At the HSE12s level, Ca2MgZnN (calcium magnesium zinc nitride) in P4/mmm (remark: doubtful: the cell and its end members may not have kept one structure) shows a ΔH_mix relative to Ca3ZnN (Pm-3m) and Mg3ZnN (Pm-3m) of 7.401 meV per atom.
At the HSE06 hybrid DFT level, the (101) face of Nb4NiAs (niobium nickel arsenide) in P4/mcc (film thickness 5.8 Å) shows an E_vac − EF of 4.0 eV.
At the HSE06 hybrid DFT level, S_O (site 3 of 3) in Sr3MoO6 (strontium molybdenum oxide) in P21/c (1 out of 24) shows a calculated maximum gap around the Fermi energy of 3.106 eV and a calculated E_gap (HOMO-LUMO) of 3.106 eV.
According to r2SCAN meta-GGA, Hf3NbAl2C2 (hafnium niobium aluminum carbide) in P3m1 has a formation energy of -0.8 eV atom⁻¹.
According to r2SCAN meta-GGA, the (11-20) face of MgCd2Hg2Te5 (magnesium cadmium mercury telluride) in R3m (film thickness 6.9 Å) has a calculated band gap of 1.6 eV.
According to optPBE-vdW, the (010) surface of Zr2CrN3 in Immm (9.0 Å film) has a net spin moment of 0.4 μ_B/atom.
At the HSE06+D3(BJ) level, P_S (site 1 of 4) in TaSn3S8 (tantalum tin sulfide) in P2/m (1 out of 16) shows a density of states N(E) averaged over approximately EF ± 0.4 eV of 0.215 states/eV per atom.
At the GGA-PBEsol level, Ti3W5O16 (titanium tungsten oxide) in P1 (remark: doubtful: the cell and its end members may not have kept one structure) shows a ΔH_mix relative to TiO2 (P21/c) and WO2 (P21/c) of -10.70 meV per atom.
According to HSE06 hybrid DFT, Va_Al^× (site 5 of 6) in Al6 As3 P1 Sb2 in P3m1 (48 atoms/cell) (remark: doubtful: the moment doesn't fit the electron count, so bands are partly filled on this k-mesh) has a calculated maximum gap around the Fermi energy of 0.381 eV, a calculated E_gap (HOMO-LUMO) of 0.000 eV, a cell spin magnetic moment of 1.5 Bohr magnetons and a maximum local spin moment of 0.164 Bohr magnetons.
According to HSE06 hybrid DFT, Va_Ca^× in intermetallic SrCaBi6 in P4/mmm (32 atoms/cell) (remark: doubtful) has a density of states N(E) averaged over approximately EF ± 0.4 eV of 0.464 states/eV per atom.
According to r2SCAN meta-GGA, a sheet of TiS2 in C2/m (2 layers) has a valence band maximum below the vacuum level of 6.1 eV.
According to HSE06 hybrid DFT, the (11-20) face of Al1 C1 N1 Nb1 in P3m1 (film thickness 9.7 Å) (remark: doubtful: it includes the strain energy of another functional's geometry) has a surface energy per unit area of 1.5 J m⁻².
According to GGA-PBEsol, the (11-20) surface of In3PSb2 in P-3m1 (6.0 Å film) has an E_vac − EF of 4.2 eV.
At the r2SCAN meta-GGA level, Cd substituting for Al (site 2 of 2) in Al2B4N5As in R3 (1 in 8) shows a lattice parameter a of 5.021 Å, a unit-cell parameter c of 15.25 Å, a mean dopant-site bond length (CN = 4) of 2.177 Å and a relative change in volume per atom of 1.966 %.
According to LAK, Si_i^× in C1 Si13 in Imm2 (28-atom cell, C-rich growth conditions) (remark: doubtful: it includes the strain energy of another functional's geometry) has a ΔEf of 2.2 eV.
At the MACE-MPA-0 (machine-learned potential) level, As3 Ga1 In4 Sb2 in R3m shows a lowest Γ-point phonon frequency excluding acoustic modes (imaginary reported as negative) of 26.64 cm^-1.
According to TM, Va_As^× (4-fold site) in YPdAs2 (yttrium palladium arsenide) in C2/m (32 atoms/cell) (remark: doubtful: the cells may differ in a second way, such as a distortion that only some of them made, so their differences needn't come from the stated change) has a density of states N(E) averaged over approximately EF ± 0.4 eV of 0.614 states/eV per atom.
According to HSE06 hybrid DFT, Mo_Zr (next to 3 N) in C1 N1 Zr3 in R3m (1 out of 21) has a density of states N(E) averaged over approximately EF ± 0.4 eV of 0.411 states/eV per atom.
At the mBJ level, Nb_W in wolframite-type MgWO4 (1 out of 4) shows a cell spin magnetic moment of 1 Bohr magnetons and a maximum local spin moment of 0.492 Bohr magnetons.
At the HSE06 hybrid DFT level, ScNiSn in F-43m (remark: doubtful: it includes the strain energy of another functional's geometry) shows a formation energy of -0.7 eV atom⁻¹.
According to r2SCAN meta-GGA, the (100) surface of CuInSn in P4/nmm (11.2 Å film) (remark: doubtful) has a density of states N(E) averaged over approximately EF ± 0.2 eV of 0.423 states/eV per atom.
At the r2SCAN meta-GGA level, K4InBr5 (potassium indium bromide) in I4/m shows an electron effective mass of 0.52 m_0.
According to rVV10, a sheet of Zr3TaS8 in R-3m (1 layer) has a formation energy of -1.4 eV atom⁻¹.
At the GGA-PBEsol level, Va_Ti^× in Ge2 P1 Ti3 Zr3 in P-62m (27 atoms/cell) shows a density of states N(E) averaged over approximately EF ± 0.4 eV of 0.732 states/eV per atom.